Calculated properties

SiO2(101) (α-cristobalite) with 4.9 F nm⁻², ligand transfer F* + HBr → Br* + HF, which hands Br to a top Si atom (originally bonded to 3 O and 1 F), 1.63 nm² surface cell by ωB97M-V//r²SCAN+rVV10 with a CCSD(T) cluster correction (remark: r2SCAN+rVV10 missed its lab check on barriers) -> E(TS) − E(adsorbed state) 2.12 eV, apparent activation barrier relative to the separated reactants 1.90 eV, reverse barrier from the adsorbed products 1.47 eV, overall activation energy with desorption included, taken as the largest climb from any state to a later one 2.12 eV
Ge(111), with one Cl on each top Ge atom, etch step (*Ge)GeCl3 + *Ge-Cl → *Ge-*Ge + GeCl4(g), where the two that stay were already bonded before the step (GeCl4 leaving, with a neighbour's Cl; once the site has reacted with 2 HCl), 1.25 nm² cell by RPBE//r²SCAN+rVV10 (remark: r2SCAN+rVV10 missed its lab check on barriers; includes the strain of a crowded layer; its electronic state is in doubt) -> E_a -0.45 eV, overall activation energy with desorption included, taken as the largest climb from any state to a later one 0.00 eV
Si(100)-(2×1):H,OH in which every dimer carries one OH and one H and every OH sits on the same side of the row, etch step (*Si)2(*SiH)Si(OH) + HF(g) + HF(g) → (*Si)2(*SiH)SiF + HF(g) + H2O(g) (HF replacing OH, with a second HF as the proton's relay), 1.18 nm² surface cell by ωB97M-V//r²SCAN+rVV10 with a CCSD(T) cluster correction (remark: r2SCAN+rVV10 missed its lab check on barriers; a barrierless path may exist; a higher saddle may lie on the way; the saddle covers only a later part of the step; the surface is metastable, as it has a lower form) -> E(TS) − E(adsorbed state) 0.82 eV, overall activation energy with desorption included, taken as the largest climb from any state to a later one 0.97 eV